When BaAgSb in P-6m2, no. 187 is calculated with r²SCAN+rVV10, the number of electrons in occupied 5p states per Ba atom is 6.0, the barycentre of the filled part of the Ba 5p band referenced to the valence band edge Ev is -14.18 eV, the number of electrons in occupied 4d states per Ag atom is 9.9, the barycentre of the filled part of the Ag 4d band referenced to the valence band edge Ev is -5.29 eV, the number of electrons in occupied 5s states per Sb atom is 1.7 and the barycentre of the filled part of the Sb 5s band referenced to the valence band edge Ev is -9.48 eV.